DFT results

La2BiH3 (space group C2/m); r²SCANh; heat of formation -0.9 eV per atom
orthorhombic Li2YNiSi2 (space group #63); PBE; heat of formation -0.5 eV per atom